{"formula": "gaseous InMe(NH2)", "case": "name: amido(methyl)indium", "xc": "binary-encounter-Bethe (BEB) theory on G0W0 levels//ωB97X-D3(BJ)", "remark": "this method missed its lab check", "maximum total electron ionization cross section σ_max [Å²]": 11.1}
{"formula": "gaseous SiClBr", "case": "name: bromochlorosilylene", "xc": "binary-encounter-Bethe (BEB) theory on G0W0 levels//ωB97X-D3(BJ)", "remark": "this method missed its lab check", "maximum total electron ionization cross section σ_max [Å²]": 11.2}
{"formula": "gaseous SnCpCl3", "case": "name: trichloro(cyclopentadienyl)tin", "xc": "binary-encounter-Bethe (BEB) theory on Hartree-Fock orbitals with an ωB97M-V threshold", "remark": "this method missed its lab check", "maximum total electron ionization cross section σ_max [Å²]": 22.4}
{"formula": "gaseous Sb(SiH3)2", "case": "name: bis(silyl)antimony", "xc": "binary-encounter-Bethe (BEB) theory on G0W0 levels//ωB97X-D3(BJ)", "remark": "this method missed its lab check", "maximum total electron ionization cross section σ_max [Å²]": 15.1}
{"formula": "gaseous PbOCl2", "case": "name: dichlorooxolead", "xc": "binary-encounter-Bethe (BEB) theory on G0W0 levels//ωB97X-D3(BJ)", "remark": "this method missed its lab check; too low, as an outer core shell is left out", "maximum total electron ionization cross section σ_max [Å²]": 12.0}
{"formula": "gaseous InHBr", "case": "name: bromohydridoindium", "xc": "binary-encounter-Bethe (BEB) theory on Hartree-Fock orbitals with an ωB97M-V threshold", "remark": "this method missed its lab check", "maximum total electron ionization cross section σ_max [Å²]": 8.79}
{"formula": "gaseous MgCl(NHtBu)", "case": "name: (tert-butylamido)chloromagnesium", "xc": "binary-encounter-Bethe (BEB) theory on Hartree-Fock orbitals with an ωB97M-V threshold", "remark": "this method missed its lab check", "maximum total electron ionization cross section σ_max [Å²]": 18.5}
{"formula": "gaseous Si(NMe2)2(NEtMe)", "case": "name: bis(dimethylamido)(ethylmethylamido)silicon", "xc": "binary-encounter-Bethe (BEB) theory on Hartree-Fock orbitals with an ωB97M-V threshold", "remark": "this method missed its lab check", "maximum total electron ionization cross section σ_max [Å²]": 28.8}
{"formula": "gaseous [AlI3]2", "case": "name: aluminium triiodide dimer", "xc": "binary-encounter-Bethe (BEB) theory on Hartree-Fock orbitals with an ωB97M-V threshold", "remark": "this method missed its lab check", "maximum total electron ionization cross section σ_max [Å²]": 34.5}
{"formula": "gaseous TiCl3(acac)", "case": "name: (acetylacetonato)trichlorotitanium", "xc": "binary-encounter-Bethe (BEB) theory on G0W0 levels//ωB97X-D3(BJ)", "remark": "not checked against measurements", "maximum total electron ionization cross section σ_max [Å²]": 29.2, "electron energy at the ionization cross section maximum [eV]": 75}
{"formula": "gaseous Ge(OMe)2", "case": "name: dimethoxogermanium", "xc": "binary-encounter-Bethe (BEB) theory on G0W0 levels//ωB97X-D3(BJ)", "remark": "this method missed its lab check", "maximum total electron ionization cross section σ_max [Å²]": 13.1}
{"formula": "gaseous SiCl2(OH)2", "case": "name: dichlorodihydroxysilane", "xc": "binary-encounter-Bethe (BEB) theory on G0W0 levels//ωB97X-D3(BJ)", "remark": "this method missed its lab check", "maximum total electron ionization cross section σ_max [Å²]": 12.7}
{"formula": "gaseous AlMe2(CF3)", "case": "name: dimethyl(trifluoromethyl)aluminium", "xc": "binary-encounter-Bethe (BEB) theory on G0W0 levels//ωB97X-D3(BJ)", "remark": "this method missed its lab check", "maximum total electron ionization cross section σ_max [Å²]": 14.0}
{"formula": "gaseous Zr(SH)4", "case": "name: tetrakis(sulfanyl)zirconium", "xc": "binary-encounter-Bethe (BEB) theory on G0W0 levels//ωB97X-D3(BJ)", "remark": "not checked against measurements", "maximum total electron ionization cross section σ_max [Å²]": 21.7, "electron energy at the ionization cross section maximum [eV]": 61}
{"formula": "gaseous SO2H2", "case": "name: dihydridodioxosulfur", "xc": "binary-encounter-Bethe (BEB) theory on Hartree-Fock orbitals with an ωB97M-V threshold", "remark": "this method missed its lab check", "maximum total electron ionization cross section σ_max [Å²]": 5.83}
{"formula": "gaseous Zr(OiPr)4", "case": "name: tetraisopropoxozirconium", "xc": "binary-encounter-Bethe (BEB) theory on G0W0 levels//ωB97X-D3(BJ)", "remark": "not checked against measurements", "maximum total electron ionization cross section σ_max [Å²]": 47.6, "electron energy at the ionization cross section maximum [eV]": 77}